Calculated properties

DFT (r2SCAN) predicts that a Zn atom (bonded to 4 O; 3.27 Å from the defect) at an O vacancy (charge +2; the missing O was bonded to 2 Ga and 1 Zn; nearest metals Zn at 1.9 Å, Ga at 1.9 Å, Ga at 3.0 Å, Zn at 3.3 Å and Ga at 3.5 Å) in a-GaZnO (Ga:Zn = 2:1) (remark: not checked against measurements; a learned potential made the glass; without the cell's charged background, about 0.2 eV higher per unit of positive charge; with the core hole its sign may differ) has an initial-state zinc 1s core-electron binding energy minus its mean value in the film without defects of -0.06 eV and an initial-state chemical shift of the Zn 1s XPS binding energy from the same atom's defect-free value of 0.11 eV. DFT (r2SCAN) predicts that a Zn atom (neighbours O at 1.97, 1.99 and 2.03 Å; H at 1.54 Å; nearest metal Zn at 2.97 Å; 1.54 Å from the defect) at an O vacancy with one H 2.6 Å away (charge -1; as H on metal; the missing O was bonded to 2 In and 2 Zn; the metals nearest to the vacant site are In at 1.6 Å, In at 1.9 Å, Zn at 2.6 Å, Zn at 2.7 Å and Zn at 2.9 Å) in amorphous 5:1:6 indium-gallium-zinc oxide (remark: not checked against measurements; a learned potential made the glass; it may ionize in a larger cell; metals trap two of the electrons, and in HSE06 such forms are almost never as stable as charge +1; without the cell's charged background, about 0.2 eV higher per unit of positive charge; with the core hole its sign may differ) has an initial-state zinc 1s core-electron binding energy minus its mean value in the film without defects of 0.47 eV and an initial-state chemical shift of the Zn 1s XPS binding energy from the same atom's defect-free value of 0.25 eV. DFT (r2SCAN) predicts that a Zn atom (bonded to 4 O; 3.50 Å from the defect) at interstitial H (charge -1; as H on metal; nearest metals Ga at 1.5 Å, Ga at 2.7 Å, Ga at 2.8 Å, Ga at 3.2 Å and Zn at 3.4 Å) in a-GaZnO (Ga:Zn = 5:1) (remark: not checked against measurements; a learned potential made the glass; usually not the lowest form at this charge; without the cell's charged background, about 0.2 eV higher per unit of positive charge; with the core hole its sign may differ) has an initial-state zinc 1s core-electron binding energy minus its mean value in the film without defects of 0.36 eV and an initial-state chemical shift of the Zn 1s XPS binding energy from the same atom's defect-free value of 0.20 eV. DFT (r2SCAN) predicts that a Zn atom (bonded to 4 O; 3.21 Å from the defect) at an O vacancy (charge +2; the missing O was bonded to 1 Ga and 3 Zn; nearest metals Zn at 2.0 Å, Zn at 2.1 Å, Zn at 2.1 Å, Ga at 2.5 Å and Zn at 3.2 Å) in amorphous 1:3:6 indium-gallium-zinc oxide (remark: not checked against measurements; a learned potential made the glass; without the cell's charged background, about 0.2 eV higher per unit of positive charge; with the core hole its sign may differ) has an initial-state zinc 1s core-electron binding energy minus its mean value in the film without defects of 0.28 eV and an initial-state chemical shift of the Zn 1s XPS binding energy from the same atom's defect-free value of 0.27 eV. DFT (r2SCAN) gives a Zn atom (bonded to 4 O; to 3 O without the defect; 3.39 Å from the defect) at interstitial H (charge +1; as a hydroxyl; nearest metals Zn at 2.3 Å, Ga at 2.6 Å, Ga at 2.6 Å, Zn at 2.6 Å and Zn at 2.7 Å) in amorphous Ga-Zn oxide (Ga:Zn = 1:1) (remark: not checked against measurements; a learned potential made the glass; without the cell's charged background, about 0.2 eV higher per unit of positive charge; with the core hole its sign may differ) an initial-state zinc 1s core-electron binding energy minus its mean value in the film without defects of 0.42 eV and an initial-state chemical shift of the Zn 1s XPS binding energy from the same atom's defect-free value of -0.16 eV. DFT (r2SCAN) gives a Zn atom (bonded to 4 O; to 5 O without the defect; 2.36 Å from the defect) at an O vacancy holding one H (charge +1; as H on metal; the missing O was bonded to 2 In and 2 Zn; nearest metals In at 1.9 Å, Zn at 2.0 Å, Zn at 2.4 Å, In at 2.6 Å and Ga at 3.5 Å) in amorphous 5:1:3 indium-gallium-zinc oxide (remark: not checked against measurements; a learned potential made the glass; without the cell's charged background, about 0.2 eV higher per unit of positive charge; with the core hole its sign may differ) an initial-state zinc 1s core-electron binding energy minus its mean value in the film without defects of -0.06 eV and an initial-state chemical shift of the Zn 1s XPS binding energy from the same atom's defect-free value of 0.06 eV. DFT (r2SCAN) predicts that a Zn atom (with a share of the trapped electrons; neighbours O at 1.96, 2.02 and 2.04 Å; nearest metal In at 2.55 Å; 2.52 Å from the defect) at an O vacancy holding one H (charge -1; as H on metal; the missing O was bonded to 4 Zn; nearest metals Zn at 1.9 Å, Zn at 1.9 Å, Zn at 2.0 Å, Zn at 2.5 Å and In at 3.0 Å) in a-InZnO (In:Zn = 1:5) (remark: not checked against measurements; a learned potential made the glass; it may ionize in a larger cell; metals trap two of the electrons, and in HSE06 such forms are almost never as stable as charge +1; without the cell's charged background, about 0.2 eV higher per unit of positive charge; with the core hole its sign may differ) has an initial-state zinc 1s core-electron binding energy minus its mean value in the film without defects of 0.84 eV and an initial-state chemical shift of the Zn 1s XPS binding energy from the same atom's defect-free value of 0.83 eV. DFT (r2SCAN) predicts that a Zn atom (with a share of the trapped electrons; neighbours O at 1.97, 2.00 and 2.09 Å; nearest metal Zn at 2.57 Å; 1.78 Å from the defect) at an O vacancy (charge 0; the missing O was bonded to 1 In and 3 Zn; nearest metals Zn at 1.6 Å, Zn at 1.8 Å, Zn at 1.8 Å, In at 2.6 Å and Zn at 3.1 Å) in amorphous In-Zn oxide (In:Zn = 1:3) (remark: not checked against measurements; a learned potential made the glass; with the core hole its sign may differ) has an initial-state zinc 1s core-electron binding energy minus its mean value in the film without defects of 0.45 eV and an initial-state chemical shift of the Zn 1s XPS binding energy from the same atom's defect-free value of 0.85 eV. DFT (r2SCAN) gives a Zn atom (with a share of the trapped electrons; neighbours O at 1.95, 1.96 and 2.34 Å; nearest metal In at 2.53 Å; 0.93 Å from the defect) at an O vacancy with one H 2.9 Å away (charge -1; as H on metal; the missing O was bonded to 2 In and 2 Ga; the metals nearest to the vacant site are Zn at 0.9 Å, In at 2.2 Å, In at 2.4 Å, Ga at 2.6 Å and Zn at 3.4 Å) in amorphous 2:3:1 indium-gallium-zinc oxide (remark: not checked against measurements; a learned potential made the glass; metals trap two of the electrons, and in HSE06 such forms are almost never as stable as charge +1; without the cell's charged background, about 0.2 eV higher per unit of positive charge; with the core hole its sign may differ) an initial-state zinc 1s core-electron binding energy minus its mean value in the film without defects of 1.09 eV and an initial-state chemical shift of the Zn 1s XPS binding energy from the same atom's defect-free value of 0.94 eV. DFT (r2SCAN) predicts that a Zn atom (bonded to 4 O; to 5 O without the defect; 2.04 Å from the defect) at an O vacancy (charge 0; the missing O was bonded to 1 In and 3 Zn; nearest metals In at 1.4 Å, Zn at 1.9 Å, Zn at 2.0 Å, Zn at 2.2 Å and Zn at 3.2 Å) in amorphous 2:1:3 indium-gallium-zinc oxide (remark: not checked against measurements; a learned potential made the glass; with the core hole its sign may differ) has an initial-state zinc 1s core-electron binding energy minus its mean value in the film without defects of 0.46 eV and an initial-state chemical shift of the Zn 1s XPS binding energy from the same atom's defect-free value of 0.68 eV. DFT (r2SCAN) gives a Zn atom (neighbours O at 1.98, 1.99 and 2.01 Å; H at 1.76 Å; nearest metal Zn at 2.96 Å; 1.76 Å from the defect) at an O vacancy holding two H (charge +2; as one H on metal and a hydroxyl; the missing O was bonded to 1 In and 3 Zn; nearest metals Zn at 1.9 Å, Zn at 2.0 Å, In at 2.2 Å, Zn at 2.2 Å and Zn at 2.8 Å) in a-InZnO (In:Zn = 1:2) (remark: not checked against measurements; a learned potential made the glass; without the cell's charged background, about 0.2 eV higher per unit of positive charge; with the core hole its sign may differ) an initial-state zinc 1s core-electron binding energy minus its mean value in the film without defects of 0.76 eV and an initial-state chemical shift of the Zn 1s XPS binding energy from the same atom's defect-free value of 0.46 eV. DFT (r2SCAN) gives a Zn atom (bonded to 5 O; 3.84 Å from the defect) at an O vacancy (charge 0; the missing O was bonded to 1 Ga and 3 Zn; nearest metals Zn at 1.4 Å, Ga at 1.7 Å, Zn at 1.9 Å, Zn at 2.4 Å and Zn at 3.4 Å) in a-GaZnO (Ga:Zn = 1:2) (remark: not checked against measurements; a learned potential made the glass; with the core hole its sign may differ) an initial-state zinc 1s core-electron binding energy minus its mean value in the film without defects of 0.05 eV and an initial-state chemical shift of the Zn 1s XPS binding energy from the same atom's defect-free value of 0.07 eV. DFT (r2SCAN) predicts that a Zn atom (bonded to 4 O; to 5 O without the defect; 1.87 Å from the defect) at an O vacancy (charge +2; the missing O was bonded to 1 In, 1 Ga and 1 Zn; nearest metals Zn at 1.9 Å, In at 2.2 Å, Zn at 2.5 Å, Ga at 3.1 Å and Zn at 3.4 Å) in amorphous InGaZnO4 generated with a cooling rate of 270 K/ps (remark: not checked against measurements; a learned potential made the glass; includes a lasting rearrangement of the glass; without the cell's charged background, about 0.2 eV higher per unit of positive charge; with the core hole its sign may differ) has an initial-state zinc 1s core-electron binding energy minus its mean value in the film without defects of 0.14 eV and an initial-state chemical shift of the Zn 1s XPS binding energy from the same atom's defect-free value of 0.47 eV. DFT (r2SCAN) predicts that a Zn atom (neighbours O at 1.83, 2.02, 2.07 and 2.07 Å; nearest metal Zn at 2.60 Å; 2.44 Å from the defect) at interstitial H (charge +1; as a hydroxyl; nearest metals Zn at 2.4 Å, Zn at 2.4 Å, Zn at 2.5 Å, Zn at 2.7 Å and In at 2.7 Å) in amorphous 1:1:4 indium-gallium-zinc oxide (remark: not checked against measurements; a learned potential made the glass; without the cell's charged background, about 0.2 eV higher per unit of positive charge; with the core hole its sign may differ) has an initial-state zinc 1s core-electron binding energy minus its mean value in the film without defects of 0.62 eV and an initial-state chemical shift of the Zn 1s XPS binding energy from the same atom's defect-free value of 0.43 eV. DFT (r2SCAN) gives a Zn atom (bonded to 5 O; 2.85 Å from the defect) at interstitial H (charge -1; as H on metal; nearest metals In at 1.8 Å, In at 2.7 Å, Zn at 2.8 Å, Zn at 2.9 Å and Zn at 3.5 Å) in amorphous 2:1:1 indium-gallium-zinc oxide (remark: not checked against measurements; a learned potential made the glass; usually not the lowest form at this charge; without the cell's charged background, about 0.2 eV higher per unit of positive charge; with the core hole its sign may differ) an initial-state zinc 1s core-electron binding energy minus its mean value in the film without defects of -0.04 eV and an initial-state chemical shift of the Zn 1s XPS binding energy from the same atom's defect-free value of 0.00 eV. DFT (r2SCAN) predicts that a Zn atom (bonded to 4 O; 3.31 Å from the defect) at interstitial H (charge +1; as a hydroxyl; nearest metals Ga at 2.5 Å, Zn at 2.6 Å, Ga at 2.7 Å, In at 2.7 Å and In at 2.8 Å) in amorphous 1:1:2 indium-gallium-zinc oxide (remark: not checked against measurements; a learned potential made the glass; includes a lasting rearrangement of the glass; without the cell's charged background, about 0.2 eV higher per unit of positive charge; with the core hole its sign may differ) has an initial-state zinc 1s core-electron binding energy minus its mean value in the film without defects of 0.12 eV and an initial-state chemical shift of the Zn 1s XPS binding energy from the same atom's defect-free value of -0.01 eV. DFT (r2SCAN) predicts that a Zn atom (bonded to 4 O; 3.73 Å from the defect) at an O vacancy with two H 2.1 and 4.1 Å away (charge +2; as one H on metal and a hydroxyl; the missing O was bonded to 1 In and 2 Ga; the metals nearest to the vacant site are Ga at 2.4 Å, In at 2.5 Å, Ga at 2.6 Å, In at 3.2 Å and In at 3.3 Å) in amorphous 3:2:1 indium-gallium-zinc oxide (remark: not checked against measurements; a learned potential made the glass; without the cell's charged background, about 0.2 eV higher per unit of positive charge; with the core hole its sign may differ) has an initial-state zinc 1s core-electron binding energy minus its mean value in the film without defects of 0.28 eV and an initial-state chemical shift of the Zn 1s XPS binding energy from the same atom's defect-free value of 0.18 eV. DFT (r2SCAN) gives a Zn atom (bonded to 4 O; 3.59 Å from the defect) at interstitial H (charge +1; as a hydroxyl; nearest metals Zn at 2.4 Å, Zn at 2.6 Å, In at 2.7 Å, In at 2.9 Å and In at 2.9 Å) in a-InZnO (In:Zn = 2:1) (remark: not checked against measurements; a learned potential made the glass; without the cell's charged background, about 0.2 eV higher per unit of positive charge; with the core hole its sign may differ) an initial-state zinc 1s core-electron binding energy minus its mean value in the film without defects of -0.23 eV and an initial-state chemical shift of the Zn 1s XPS binding energy from the same atom's defect-free value of 0.07 eV. DFT (r2SCAN) gives a Zn atom (bonded to 4 O; 3.53 Å from the defect) at an O vacancy holding one H (charge +1; as H on metal; the missing O was bonded to 1 Ga and 2 Zn; nearest metals Ga at 1.8 Å, Zn at 1.9 Å, Zn at 2.4 Å, Zn at 3.3 Å and Zn at 3.6 Å) in amorphous Ga-Zn oxide (Ga:Zn = 1:5) (remark: not checked against measurements; a learned potential made the glass; without the cell's charged background, about 0.2 eV higher per unit of positive charge; with the core hole its sign may differ) an initial-state zinc 1s core-electron binding energy minus its mean value in the film without defects of 0.40 eV and an initial-state chemical shift of the Zn 1s XPS binding energy from the same atom's defect-free value of 0.04 eV.